First-principles data

## the aqueous conversion of [Y(C6H4O2)(H2O)7]⁺ (capped square antiprismatic, singlet, ligand bound by 2 phenolic O) to [Y(C6H4O2)(H2O)6]⁺ (dodecahedral, singlet, ligand bound by 2 phenolic O), balanced by liquid water; ligand, in any protonation state: catecholate
PBE0-D3(BJ)/SMD//B3LYP-D4 with no outer waters results
remark: not checked against measurements
standard Gibbs energy change at 25 °C: -22.6 kJ/mol

## aqueous conversion of [Pd(SO4)(H2O)3] (square planar, singlet, ligand bound by 1 sulfuryl O) to [Pd(SO4)(H2O)2] (square planar, singlet, ligand bound by 2 sulfuryl O), balanced by liquid water; ligand, in any protonation state: sulfate
ωB97M-V/SMD//B3LYP-D4 with no outer waters results
remark: not checked against measurements
standard Gibbs energy change at 25 °C: -2.5 kJ/mol

## the aqueous conversion of [Ti(C6H5O7)(OH)(H2O)2] (distorted octahedral, singlet, ligand bound by 1 alcohol O and 2 carboxyl O, protonated at carboxyl O) to [Ti(C6H6O7)(OH)2(H2O)2] (octahedral, singlet, ligand bound by 1 alcohol O and 1 carboxyl O, protonated at carboxyl O ×2), balanced by liquid water; ligand, in any protonation state: citrate
PBE0-D3(BJ)/SMD//B3LYP-D4 with no outer waters results
remark: not checked against measurements
standard Gibbs energy change at 25 °C: 14.0 kJ/mol

## aqueous conversion of [Sr(C2H6O7P2)(H2O)5] (square antiprismatic, singlet, ligand bound by 1 alcohol OH and 2 phosphoryl O, protonated at coordinated alcohol O and phosphoryl O ×2) to [Sr(C2H6O7P2)(H2O)7] (capped square antiprismatic, singlet, ligand bound by 1 alcohol OH and 1 phosphoryl OH, protonated at coordinated alcohol O, coordinated phosphoryl O and phosphoryl O), balanced by liquid water; ligand, in any protonation state: 1-hydroxyethane-1,1-diphosphonate
PBE0-D3(BJ)/SMD//B3LYP-D4 with no outer waters results
remark: not checked against measurements
standard Gibbs energy change at 25 °C: 16.7 kJ/mol

## aqueous conversion of [NbO(C2H4NO2)(OH)3]⁻ (distorted octahedral, singlet, ligand bound by 1 amine N and 1 carboxyl O) to [NbO2(C2H4NO2)(OH)]⁻ (trigonal bipyramidal, singlet, ligand bound by 1 amine N and 1 carboxyl O), balanced by liquid water; ligand, in any protonation state: glycinate
LC-ωPBE-D3(BJ)/SMD//B3LYP-D4 with no outer waters results
remark: not checked against measurements
standard Gibbs energy change at 25 °C: 12.4 kJ/mol

## aqueous conversion of [Ru(C2H4NO2)(H2O)4]²⁺ (octahedral, doublet, ligand bound by 1 amine N and 1 carboxyl O) to [Ru(C2H5NO2)(OH)(H2O)4]²⁺ (octahedral, doublet, ligand bound by 1 carboxyl O, protonated at amine N), balanced by liquid water; ligand, in any protonation state: glycinate
PBE0-D3(BJ)/SMD//B3LYP-D4 with no outer waters results
remark: not checked against measurements
standard Gibbs energy change at 25 °C: 25.6 kJ/mol

## the aqueous conversion of [Ru(C6H6NO6)(H2O)2] (octahedral, doublet, ligand bound by 1 amine N and 3 carboxyl O) to [Ru(C6H7NO6)(OH)(H2O)2] (octahedral, doublet, ligand bound by 1 amine N and 2 carboxyl O, protonated at carboxyl O), balanced by liquid water; ligand, in any protonation state: nitrilotriacetate
r²SCAN-D4/SMD//B3LYP-D4 with no outer waters results
remark: not checked against measurements
standard Gibbs energy change at 25 °C: 20.2 kJ/mol

## aqueous conversion of [BaCl(H2O)7]⁺ (distorted dodecahedral, singlet) to [BaCl(H2O)6]⁺ (pentagonal bipyramidal, singlet), mass-balanced with liquid-phase water
r²SCAN-D4/SMD//B3LYP-D4 with no outer waters results
remark: not checked against measurements
standard Gibbs energy change at 25 °C: 4.5 kJ/mol